DFT results

Within r2SCAN+rVV10, for the best-conducting or the mean polarisation, Hg₂NbS₂ (Cmc2₁) is found to have a lowest plasmon energy ħω_p (highest-conductivity or averaged polarization) of 16.51 eV.